Calculated properties

compound & symmetry & case & theory & calculated electronic band gap [eV] & measured \\
\hline
ScAgSe2 & P-3m1, No. 164 & - & r2SCAN & 1.0 & - \\
Ga2PAs & P2_1/m, No. 11 & (010) slab, 9.8 Å film & HSE06 & 1.4 & bulk GaP0.5As0.5 (alloy, F-43m): band gap = 2.05 eV \\
Ca4AuZn & P4/mmm, No. 123 & (110) slab, 10.3 Å film & optB88-vdW & 0.0 & - \\
Ti2RuB2 & P4/mbm, No. 127 & (100) slab, 11.6 Å film & mBEEF & 0.0 & - \\